Formula  Symmetry  Case  Theory  Remark  Result
HfO2  Pca21  Ti on Hf's site next to a vacancy of O  DFT-r2SCAN  -  transition level above valence band (+2/+1) 2.80 eV; transition level above valence band (+1/-1) 3.46 eV; transition level above valence band (-1/-2) 4.33 eV; transition level above valence band (-2/-4) 4.78 eV
CdS  P63mc  In on Cd's site, site 2b at 1/3 2/3 0.17  DFT-HSE06  -  transition level above valence band (+1/0) 2.14 eV; transition level below conduction band (+1/0) 0.03 eV
La2O2(O2)  C2/m  C dopant on an O site (C_O), crystallographic site 4i, (x, y, z) = (0.43, 0, 0.57)  r2SCAN with HSE06 band edges  -  transition level above valence band (-1/-2) 4.20 eV; transition level below conduction band (-1/-2) 1.08 eV
LaS2  Pnma  La vacancy  r2SCAN with HSE06 band edges  further charges may be stable  transition level above valence band (-2/-3) 0.72 eV; transition level below conduction band (-2/-3) 0.58 eV